DFT results

1. GdUIr2 [P21/m]: r2SCAN density of states at the Fermi energy 0.67 per eV per atom